First-principles data

With HSE06, we obtain for ordered Mg₀.₄Cd₀.₆S₀.₈Se₀.₂ (R3m) ((10-10) plane strained biaxially by -1.5%) a computed Eg^dir of 2.111 eV, a strain energy per atom of 2.965 meV atom⁻¹ and a half-trace of the in-plane stress tensor (compression negative) of -1.260 GPa.
With BEEF-vdW, we obtain for barium carbonate (Imm2) a computed Eg^dir of 4.322 eV.
With HSE06, we obtain for InGa₂P₃ (P3m1) ((0001) plane strained biaxially by -1.6%) a computed Eg^dir of 1.946 eV.
Calculations on VNO₂F₆ (Cmmm) (at p = 4 GPa) with HSE06+D3(BJ) yield a computed Eg^dir of 5.174 eV.
With LAK, we obtain for K2Tl3InBr6 (C2) a computed Eg^dir of 2.904 eV.
With HSE06+D3(BJ), we obtain for TiSn3S3Se5 (P3m1) a computed Eg^dir of 1.192 eV.
Calculations on La₂OSeF₂ (R-3m) with evGW@r2SCAN yield a computed Eg^dir of 6.440 eV.
Calculations on Cd₂Zn₄S₃Se₃ (P3m1) (ε_biax = +1% in the (10-10) plane, all other strains zero) with HSE06 yield a computed Eg^dir of 1.638 eV, a strain energy per atom of 2.081 meV atom⁻¹ and a half-trace of the in-plane stress tensor (compression negative) of 1.397 GPa.
Calculations on Sr₂CdO₂Br₂ (C2/m) with RS-DDH yield a computed Eg^dir of 5.630 eV.
Calculations on Ba₂CaO₃ (Immm) (in the unit cell of Ba₂SrO₃) with r2SCAN+D4 yield a computed Eg^dir of 2.597 eV.
Calculations on Sn2GeSTe2 (P3m1) with HSEsol yield a computed Eg^dir of 0.658 eV.
With MS0, we obtain for ordered Mg₀.₅Hg₀.₅Te (R3m) a computed Eg^dir of 0.320 eV.